Simulation summary

Calculations on the reaction Ti(NMe2)4 → Ti(NMe2)3* + NMe2* (dissociative adsorption) on bare monoclinic ZrO2(-111) (1.33 nm² cell) with r2SCAN+rVV10 (remark: charges from the smooth valence density) yield a Bader partial charge q of the Zr reaction center in the transition state of 2.65 e, a Bader partial charge q of the O reaction center in the transition state of -1.25 e, a Bader partial charge q of the Ti reaction center in the transition state of 2.08 e and a Bader partial charge q of the N reaction center in the transition state of -1.26 e.